Compound & Symmetry & Case & Theory & Remark & Result \\
\hline
Ni2CuGa & P4/mmm & on the lattice of Ni2CuSn & SCAN+rVV10 & - & net magnetization 0.00 Bohr magnetons per atom \\
NiRhCu$_3$ & No. 44 & - & r2SCAN+rVV10 & doubtful: it includes the strain energy of another functional's geometry & formation energy 0.05 eV per atom \\
PbHg3S2Se2 & Fmm2 & - & GGA-PBEsol & doubtful & average high-frequency dielectric constant 9.719; long-wavelength index of refraction (isotropic average) 3.118 \\
BaLuTe$_2$Br & No. 123 & - & HSE06 hybrid DFT & - & calculated direct band gap 2.021 eV; modulus of rigidity (Hill average) 20.06 GPa; E$_{VRH}$ 51.46 GPa; elastic stiffness c11 82.17 GPa; elastic stiffness c12 22.56 GPa; elastic stiffness c13 13.38 GPa \\
ZnSiO$_3$ ilmenite & - & under biaxial strain of +1% in the (10-10) plane & HSE12 & - & calculated bandgap 6.25 eV \\
CrV3 & P4/nmm & - & r2SCAN meta-GGA & - & lowest optical phonon frequency at Γ (imaginary shown as negative) 55.24 cm⁻¹ \\
AsSbSeTe$_2$ & No. 5 & under 4 GPa pressure & TPSS & - & V/N 26.3 A^3/atom \\
VMoB$_2$ & No. 6 & - & PBEsol+DMFT & - & maximum dynamically screened moment of a d shell in the paramagnetic state 0.150 Bohr magnetons; largest instantaneous d-shell magnetic moment 1.764 Bohr magnetons; quasiparticle mass renormalization 1.153 \\
SrSc$_2$FeO$_6$ & No. 148 & - & CHGNet 0.3.0 (machine-learned potential) & - & V/N 13.5 A^3/atom \\
Ba$_3$Lu$_2$O$_6$ & No. 139 & - & GGA-PBEsol & - & E$_{onset}$ (α = 10 μm⁻¹) 3.930 eV; R(589 nm) 14.51 %; n at 589 nm 2.231; k at 589 nm 0.000; n at 193 nm 2.392; k at 193 nm 1.169 \\
PbSn$_2$Se$_3$ & No. 71 & under biaxial strain of +2.25% in the (001) plane & optPBE-vdW & - & V/N 29.9 A^3/atom \\
Pb$_2$RuTaO$_6$ & No. 123 & - & r2SCAN+SOC & - & net magnetization 0.10 Bohr magnetons per atom \\
ordered W$_{0.5}$Mo$_{0.5}$S$_{1.25}$Te$_{0.75}$ & No. 156 & - & HSE06+D3(BJ) & - & calculated direct band gap 1.001 eV \\
KAlTe$_2$ & No. 84 & under biaxial strain of -3% in the (001) plane & HSE06 hybrid DFT & - & calculated bandgap 2.62 eV \\
Pd$_{10}$InHgSe$_2$ & No. 139 & under biaxial strain of +2% in the (001) plane & MS2 & - & average DOS within approximately ±0.4 eV of the Fermi level 0.372 states/eV per atom \\
Ba4Zn2Al & R-3m & - & AM05 & - & average DOS within approximately ±0.2 eV of the Fermi level 0.940 states/eV per atom \\